Calculations on MnMg3O4 [No. 47] with DFT-LDA yield an enthalpy of formation of -2.58 eV atom⁻¹. Calculations on SnBa [No. 166] with RPA@r²SCAN yield an enthalpy of formation of -0.36 eV atom⁻¹. Calculations on ordered In0.625Ga0.375Te [No. 156] with DFT-LDA (remark: doubtful: it includes the strain energy of another functional's geometry) yield an enthalpy of formation of -0.27 eV atom⁻¹. Calculations on Al4RhCo2 [No. 166] with DFT (PBEsol) yield an enthalpy of formation of -0.62 eV atom⁻¹. Calculations on AgRb5O2Se [No. 123] with r2SCAN meta-GGA yield an enthalpy of formation of -1.13 eV atom⁻¹. Calculations on Bi2HoO4I [No. 123] with MACE-MPA-0 (machine-learned potential) yield an enthalpy of formation of -2.11 eV atom⁻¹. Calculations on GaInPd4Nb2 [No. 47] with SevenNet-l3i5 (machine-learned potential) yield an enthalpy of formation of -0.34 eV atom⁻¹. With HSE06 hybrid DFT, we obtain for NiW2TiSi4 [No. 6] an enthalpy of formation of -0.20 eV atom⁻¹. With DFT (PBEsol), we obtain for La2S2Te [No. 164] an enthalpy of formation of -2.04 eV atom⁻¹. Calculations on ZrSeTe [No. 5] with rev-vdW-DF2 (remark: doubtful: it relaxed to a cell whose proportions differ from the given one's by over 8%) yield an enthalpy of formation of -1.13 eV atom⁻¹. With r2SCAN meta-GGA, we obtain for Al5Ta [No. 155] an enthalpy of formation of -0.21 eV atom⁻¹. With MACE-MPA-0+D3(BJ) (machine-learned potential), we obtain for YGaS3 [Pnma] an enthalpy of formation of -1.45 eV atom⁻¹. With WC, we obtain for Na6H2ClF3 [No. 8] (remark: doubtful: it includes the strain energy of another functional's geometry) an enthalpy of formation of -1.67 eV atom⁻¹. With rev-vdW-DF2, we obtain for Sn2TiSe6 [P-31m] an enthalpy of formation of -0.54 eV atom⁻¹. Calculations on WRe2S4Se2 [P-6m2] with r²SCAN+D3(BJ) yield an enthalpy of formation of -0.46 eV atom⁻¹. Calculations on TiZrHfSiO8 [No. 82] with DFT (PBEsol) yield an enthalpy of formation of -3.24 eV atom⁻¹. With optB88-vdW, we obtain for AgMo6Se8 Chevrel phase (remark: doubtful: it includes the strain energy of another functional's geometry) an enthalpy of formation of -0.44 eV atom⁻¹. With SevenNet-l3i5 (machine-learned potential), we obtain for BiPd6Ca [No. 65] an enthalpy of formation of -0.40 eV atom⁻¹. With r2SCAN meta-GGA, we obtain for MgAgAlTe3 [Cm] an enthalpy of formation of -0.62 eV atom⁻¹. Calculations on Sn2Ni2LaMg [No. 164] with vdW-DF-cx (remark: doubtful: it includes the strain energy of another functional's geometry) yield an enthalpy of formation of -0.45 eV atom⁻¹. Calculations on Ba2Sc2O5 [P4/mmm] with HSE06 hybrid DFT yield an enthalpy of formation of -3.28 eV atom⁻¹. With RPA@r²SCAN, we obtain for Mn2HfAsP [No. 123] an enthalpy of formation of -0.49 eV atom⁻¹. With SevenNet-0 (machine-learned potential), we obtain for Al2In3P4As [No. 160] an enthalpy of formation of -0.35 eV atom⁻¹. With RPA@r²SCAN, we obtain for GaTl2Zr [No. 139] an enthalpy of formation of -0.07 eV atom⁻¹. Calculations on ZnAg2Si2 [No. 12] with DFT (PBEsol) yield an enthalpy of formation of 0.21 eV atom⁻¹. Calculations on Al4N3As [No. 8] with SCAN (remark: doubtful: it includes the strain energy of another functional's geometry) yield an enthalpy of formation of -1.03 eV atom⁻¹. With PET-OMat-S (machine-learned potential), we obtain for Ta2SnTe5Se [No. 8] (remark: doubtful: it includes the strain energy of another functional's geometry) an enthalpy of formation of -0.31 eV atom⁻¹. With PET-MAD-S 1.6 (machine-learned potential), we obtain for SnSi2 [No. 156] an enthalpy of formation of 0.15 eV atom⁻¹. With r²SCAN+SOC, we obtain for LiAg9 [No. 47] an enthalpy of formation of -0.04 eV atom⁻¹. Calculations on Pd3Se2 [Cmcm] with PET-OMat-S (machine-learned potential) yield an enthalpy of formation of -0.24 eV atom⁻¹. With r2SCAN meta-GGA, we obtain for PdNiNa2Cs2Se4 [No. 25] an enthalpy of formation of -0.87 eV atom⁻¹. Calculations on ZrPtSe2Te2 [P-3m1] with r2SCAN meta-GGA (remark: doubtful: it includes the strain energy of another functional's geometry) yield an enthalpy of formation of -0.73 eV atom⁻¹.